[GGA-PBEsol] Al2IrGe3 (I4cm): volume = 17.0 Å^3/atom
[r²SCAN] barium dititanate (BaTi2O5) (C2): ΔH_f = -3.39 eV atom⁻¹